Simulation summary

At the DFT-r2SCAN level, Bi₁₃Tm₃O₂₄ [R3] (remark: 4f moments left out) shows a net magnetization of 0.00 μ_B/atom.

According to DFT-HSE06, GaAlO3 [R32] has a net magnetization of 0.00 μ_B/atom.

According to r2SCAN+rVV10, Sn₉Ga₆Ba₂Sb₂ [F4̄3m] has a net magnetization of 0.00 μ_B/atom.

At the DFT-r2SCAN level, Ca10(O2)(PO4)6 [P1] shows a net magnetization of 0.00 μ_B/atom.

At the DFT-r2SCAN level, In₄GeS₄ [Pa3̄] shows a net magnetization of 0.00 μ_B/atom.

At the r2SCAN+U level, FeMg₇O₈ [Fm3̄m] shows a net magnetization of 0.00 μ_B/atom.

At the DFT-r2SCAN level, GaAc₂N₂ [Cmcm] shows a net magnetization of 0.00 μ_B/atom.

At the DFT-r2SCAN level, Mg₂SrN₂ [P3̄m1] shows a net magnetization of 0.00 μ_B/atom.

According to DFT-r2SCAN, Ni₃CoFe₂ [P4/mmm] has a net magnetization of 1.62 μ_B/atom.

At the DFT-HSE06 level, ordered Cd₀.₇₅Zn₀.₂₅O [Pmn2₁] shows a net magnetization of 0.00 μ_B/atom.

According to r2SCAN+D4, AlTe₂ [P6₃mc] has a net magnetization of 0.00 μ_B/atom.

At the DFT-r2SCAN level, Mo₃K₂S₄ [R3̄] shows a net magnetization of 0.00 μ_B/atom.

According to DFT-r2SCAN, Pd₉Ti₂Sb [P4/mmm] has a net magnetization of 0.00 μ_B/atom.

According to DFT-r2SCAN, Pa₃Si₅Se₂ [I4/mmm] has a net magnetization of 0.00 μ_B/atom.

At the DFT-r2SCAN level, InAu₃AgPd₅ [P4/nmm] shows a net magnetization of 0.00 μ_B/atom.

At the DFT-r2SCAN level, Li2Sc2Hf2N5 [P-3m1] shows a net magnetization of 0.00 μ_B/atom.